{"formula": "electron-attachment-induced cleavage of vapor-phase SO(OH)2 into neutral S(OH)2 and the atomic oxygen anion", "case": "parent molecule: sulfurous acid", "xc": "PBE0-D3(BJ)//ωB97X-D3(BJ)", "remark": "not checked against measurements", "thermochemical threshold energy at 0 K [eV]": 3.55}